Formula; Space group; Method; Shear modulus [GPa]; Elastic modulus (E) [GPa]
Ga2Ta3; P4/mbm, No. 127; DFT-r2SCAN; 119.9; 300
CuKO; I4/mmm, No. 139; r2SCAN+rVV10; 16; 42